{"formula": "wurtzite AlN", "sg": "#186", "case": "O_N center, charge 0, spin 1/2, about Cs symmetry, nucleus: Al with 3 N at 1.88 to 1.94 Å and 1 O at 2.03 Å, with the most spin, mean of 2 alike", "xc": "PBEsol on HSE06 geometries", "remark": "this charge is never the stable one; the isotropic part lacks core polarization", "isotropic ²⁷Al hyperfine coupling a [MHz]": 188, "axial ²⁷Al hyperfine coupling b (A∥ = a + 2b) [MHz]": 12.8}